{"compound": "NiAl1−xGax (x = 0.5)", "space_group": "#221", "system": "randomly mixed alloy", "method": "r²SCAN", "average Ni–Al bond length [Å]": 2.49, "average Ni–Ga bond length [Å]": 2.49}
{"compound": "HgxMg1−xTe (x = 0.886)", "space_group": "#216", "system": "randomly mixed alloy", "method": "r2SCAN+rVV10", "average Hg–Te bond length [Å]": 2.83, "average Mg–Te bond length [Å]": 2.79}
{"compound": "Sc2S0.35Se2.65", "space_group": "Fddd", "system": "random alloy", "method": "r²SCAN", "average Sc–S bond length [Å]": 2.61, "average Sc–Se bond length [Å]": 2.70}
{"compound": "CuxAg1−xGaSe2 (x = 0.75)", "space_group": "#122", "system": "randomly mixed alloy", "method": "r²SCAN", "average Cu–Se bond length [Å]": 2.42, "average Ag–Se bond length [Å]": 2.61}
{"compound": "LaPd2GaSb", "space_group": "#129", "system": "randomly mixed alloy", "method": "r²SCAN", "average Pd–Ga bond length [Å]": 2.54, "average Pd–Sb bond length [Å]": 2.69}
{"compound": "Ge1.111Si1.889N4", "space_group": "#176", "system": "randomly mixed alloy", "method": "r²SCAN", "average Ge–N bond length [Å]": 1.83, "average Si–N bond length [Å]": 1.74}
{"compound": "GdxDy1−xVO3 (x = 0.25)", "space_group": "#62", "system": "randomly mixed alloy", "method": "r2SCAN+U", "average Gd–O bond length [Å]": 2.45, "average Dy–O bond length [Å]": 2.42}
{"compound": "As2Te0.722Se2.278", "space_group": "#12", "system": "randomly mixed alloy", "method": "r2SCAN+rVV10", "average As–Te bond length [Å]": 2.79, "average As–Se bond length [Å]": 2.63}
{"compound": "GaxRu1−xAs (x = 0.733)", "space_group": "#216", "system": "randomly mixed alloy", "method": "r²SCAN", "average Ga–As bond length [Å]": 2.46, "average Ru–As bond length [Å]": 2.37}
{"compound": "Hf0.25Zr0.75SiO4", "space_group": "I41/amd", "system": "random alloy", "method": "r²SCAN", "average Hf–O bond length [Å]": 2.19, "average Zr–O bond length [Å]": 2.20}
{"compound": "YxBi1−xVO4 (x = 0.625)", "space_group": "#141", "system": "randomly mixed alloy", "method": "r²SCAN", "average Y–O bond length [Å]": 2.38, "average Bi–O bond length [Å]": 2.43}
{"compound": "(GdxY1−x)2Ti2O7 (x = 0.875)", "space_group": "#227", "system": "randomly mixed alloy", "method": "r²SCAN", "average Gd–O bond length [Å]": 2.43, "average Y–O bond length [Å]": 2.41}